First-principles data

compound & system & functional & remark & result \\
\hline
Mo self-diffusion along the Σ17 (530)[001] symmetric tilt grain boundary in bcc Mo & - & r2SCAN & this method missed its lab check & energy barrier for molybdenum-vacancy migration parallel to [001] 1.16 eV; energy barrier for molybdenum-vacancy migration parallel to [3$\bar{5}$0] 1.16 eV; E$_{m}$ of the Mo self-interstitial along [001] 0.75 eV \\
Mo self-diffusion along the coincidence interface of Mo(001) with TiN(001) & 8:9 heterointerface supercell, azimuthal angle 45°, misfit strain of -0.7% and -0.7% accommodated in TiN & RPBE & the same calculation in r2SCAN missed its lab check; an idealized interface & energy barrier for molybdenum-vacancy migration parallel to [010] 1.57 eV; energy barrier for molybdenum-vacancy migration parallel to [$\bar{1}$00] 1.57 eV; E$_{m}$ of the Mo self-interstitial along [010] 0.69 eV; E$_{m}$ of the Mo self-interstitial along [$\bar{1}$00] 0.69 eV \\